r²SCAN ΔSCF on r²SCAN+rVV10 geometries run on bare monoclinic-phase HfO2 (001) substrate, Ta atom (bonded to 5 Cl, and to O of the surface) of intact adsorbed TaCl5, at a coverage of 0.95/nm² (remark: its lab check passed, but had no case like this; the surface is metastable, as it has a lower form; its calibration, in a metal, may not carry over; at best metastable, as a reacted form is lower; less sure for a transition metal in a compound) finished: core-level Ta 4f7/2 binding energy (from the vacuum level of the adsorbate-free surface, calibrated to one measured line) = 32.51 eV